First-principles data

- HfSnSi2O8 in I-4m2: DFT (r2SCAN) (remark: doubtful: it includes the strain energy of another functional's geometry) ΔHf -2.93 eV/atom
- orthorhombic GePtRuSi in Pmc2₁: DFT (PBE) ΔHf -0.51 eV/atom